formula & space group & functional & nearest neighbours (Zn–S) [Å] & nearest neighbours (Mg–S) [Å] \\
\hline
ordered Mg₀.₂Zn₀.₈S & P3m1 & r2SCAN meta-GGA & 2.33 & 2.39 \\